Calculated properties

The (010) surface of WHfO4 (space group Cmmm) was studied in DFT-r2SCAN, where its work function equals 3.57 eV.

Within DFT-r2SCAN, the (110) surface of Nb2LiO5 (space group Cmmm) is found to have a work function of 2.76 eV.

Within DFT-r2SCAN, the (110) surface of C11b NbSi2 is found to have a work function of 3.89 eV. In experiments on NbSi2 (P6222), the work function is 4.18 eV (298 K).

The (112) surface of Mo3Si4 (space group I4/mmm) was studied in DFT-r2SCAN, where its work function equals 4.15 eV.

The (10-10) surface of Bi2NiHf6 (space group P-62m) (ISPIN = 1) was studied in DFT-r2SCAN, where its work function equals 4.04 eV.

The (001) surface of NiDyGe2 (space group Cmcm) (ISPIN = 1) was studied in DFT-r2SCAN, where its work function equals 4.14 eV.

The (110) surface of Zr4AlN2 (space group Cmcm) was studied in r2SCAN+rVV10, where its work function equals 3.06 eV.

The (110) surface of Pd2ScCa (space group Fm-3m) was studied in DFT-r2SCAN, where its work function equals 3.02 eV.

Within DFT-r2SCAN, the (111) surface of WNbB (space group Cmcm) is found to have a work function of 4.64 eV.

The (10-1) surface of Hf3K2Se6 (space group C2/m) was studied in DFT-r2SCAN, where its work function equals 3.10 eV.

The (010) surface of ScRh2Sn2 (space group Pmmn) was studied in DFT-r2SCAN, where its work function equals 4.00 eV.

The (12-32) surface of CoRa4O6 (space group R-3c) (ISPIN = 1) was studied in r2SCAN+rVV10, where its work function equals 2.45 eV.

Within DFT-r2SCAN, the (010) surface of Li3MgAg6 (space group P21/m) is found to have a work function of 3.67 eV.

Within DFT-r2SCAN, the (221) surface of Ir3Lu2B6 (space group Cmmm) is found to have a work function of 4.46 eV.

The (010) surface of Ti3Mo3B4 (space group Amm2) was studied in DFT-r2SCAN, where its work function equals 3.83 eV.

The (001) surface of SrRu2As2 (space group I4/mmm) was studied in DFT-r2SCAN, where its work function equals 1.56 eV.